According to SevenNet-l3i5+D3(BJ) (machine-learned potential), AgSe<sub>2</sub>O<sub>5</sub> [C2/c] (-3% (001) biaxial strain) has a cell volume per atom of 15.2 Å^3/atom.
At the PET-MAD-S 1.6 (machine-learned potential) level, Ag<sub>3</sub>Au<sub>8</sub> [C2/m] shows a cell volume per atom of 17.7 Å^3/atom.
At the r2SCAN level, HfGeSi<sub>2</sub>O<sub>8</sub> [P3] (-1.6% (0001) biaxial strain) shows a hole effective mass (harmonic mean over directions) of 2.415 m_e, a strain energy of 1.782 meV per atom and an average in-plane normal stress (+ tensile, − compressive) of -0.713 GPa.
According to PBEsol, Sn<sub>5</sub>SSe<sub>4</sub> [C2/m] has a formation energy per atom of -0.45 eV atom⁻¹.